We ran r²SCAN+rVV10 with HSE06 band edges on a ZnSe(110)/LaTaO4(100) junction and found that its VBO (film relative to the substrate) is 2.71 eV and its CBO (film relative to the substrate) is 0.0575 eV.

We ran r²SCAN+rVV10 on the Ir2Si(010)/SrO(100) interface and found that its shortest interatomic distance across the interface is 1.72 angstrom and its interfacial dipole is 3.09 eV.

We ran r²SCAN+rVV10 on the B6P(10-11)/c-BN(110) interface and found that its work of separation per unit area is 2.08 J/m2, its shortest interatomic distance across the interface is 1.58 angstrom and its interfacial dipole is 0.132 eV.

We ran dielectric-dependent PBE0 on amorphous Ta0.5Tb0.5O1.71N0.19 on 4H-SiC (remark: a learned potential made the glass; 4f levels left out) and found that its calculated band gap of the dielectric is 5.19 eV.

We ran r²SCAN+rVV10 with HSE06 band edges on Fm-3m Al(111) on P63mc InN(0001)B, fit 4 (remark: this method failed a lab check: a barrier's change between two metals on one substrate) and found that its EF − Ev at the interface is 1.52 eV.

When SnP2S6 in bilayer form is calculated with r²SCAN+rVV10 (remark: this method failed a lab check: work of separation), the separation energy per unit area is 0.242 J/m2.

When P42/mnm RuO2(110) on Pm-3m SrMg(110) is calculated with r²SCAN+rVV10, the work of separation per unit area is 4.01 J/m2, the shortest interatomic distance across the interface is 1.92 angstrom and the contact potential difference Φ(film) − Φ(substrate) is 2.86 eV.

We ran r²SCAN+rVV10 with HSE06 band edges on R-3m YOF(0001) on F-43m GaN(111)A and found that its VBO (film relative to the substrate) is -1.75 eV and its CBO (film relative to the substrate) is 1.91 eV.